First-principles data

formula; space group; experiment; theory; K0 [GPa]
Zr3Cu3Sn3H2; P-62m; -; DFT-r2SCAN; 122
Dion–Jacobson Ta2LaRbO7; -; -; DFT-r2SCAN; 87
TaAu3; I4/mmm; -; DFT-r2SCAN; 200
CuHg2AlS4; I-4; -; DFT-r2SCAN; 71
Ta3Li2N5; C2/m, monoclinic; -; DFT-r2SCAN; 250
VZrC2; R-3m, rhombohedral; -; DFT-r2SCAN; 265
ordered CdSe0.2S0.8; R3m, rhombohedral; -; DFT-r2SCAN; 58
Sc5Li3S8; R-3m, rhombohedral; -; DFT-r2SCAN; 75
PdAsSe; P213; -; r2SCAN+rVV10; 110
ilmenite-type NaNbO3; R-3; NaNbO3 (Pbcm): bulk modulus 157.5 GPa (298 K); DFT-PBEsol; 82
CdSr4O5; I4/m, tetragonal; -; DFT-r2SCAN; 100
AlOs2Tb2; Immm, orthorhombic; -; DFT-r2SCAN; 123
Au2TiAl; Fm-3m; -; DFT-r2SCAN; 156
HoCsTe2; P6_3/mmc, hexagonal; -; r2SCAN+rVV10; 32
TiLi2O3; C2/m, monoclinic; -; DFT-r2SCAN; 120
Ca2O2F2; C2/m, monoclinic; -; DFT-r2SCAN; 94
Nb3SiC; Cmcm, orthorhombic; -; r2SCAN+rVV10; 235
HgGeTe; P3m1, trigonal; -; r2SCAN+rVV10; 24
Pb2K6O5; P-1, triclinic; -; DFT-r2SCAN; 26
Ga3Au2; P6_3/mmc, hexagonal; -; DFT-r2SCAN; 97
Y2Ni3Ir; R-3m; -; DFT-PBEsol; 155
In2PrLi; Fm-3m, cubic; -; r2SCAN+rVV10; 47
L12 Fe3Ge; -; -; DFT-r2SCAN; 167
NbFeCa2O6; P2_1/c, monoclinic; -; DFT-r2SCAN; 174